CdBeS2 (space group #33), beryllium vacancy (VBe); r2SCAN with HSE06 band edges (remark: further charges may be stable); emission width at 300 K (electron capture at charge -1) 0.42 eV
Sr2ZnSbP (space group #11), phosphorus vacancy (VP); r2SCAN+rVV10 with HSE06 band edges (remark: further charges may be stable); transition level above valence band (+1/0) 0.96 eV; transition level below conduction band (+1/0) 0.03 eV
AgSiF5 (space group C2/c), (110) surface, ending in Ag over F, from the bulk band edges; HSE06; ionization potential 8.7 eV
Sn0.738Ti0.262O2 (space group #136), randomly mixed alloy; r2SCAN; mean nearest neighbour distances (Sn–O) 2.06 Å; mean nearest neighbour distances (Ti–O) 1.98 Å
Hf2S (space group P-3m1), (10-10) surface, ending in S over Hf; r2SCAN; work function 4.8 eV
KCuZrS3 (space group Cmcm), S vacancy, site 8f at 0 0.38 0.55, in the growth that favours it most; r2SCAN with HSE06 band edges; formation energy with Fermi level at valence band top (charge +2) -0.37 eV; formation energy with Fermi level at valence band top (charge 0) 1.98 eV
ilmenite-type ZnTiO3 (space group R-3), Li on Zn's site; r2SCAN with HSE06 band edges; transition level above valence band (+1/-1) 0.67 eV; transition level below conduction band (+1/-1) 4.10 eV
AgBS2 (space group #161), boron-site silicon (SiB); r2SCAN with HSE06 band edges; transition level above valence band (+1/-1) 1.09 eV; transition level below conduction band (+1/-1) 1.94 eV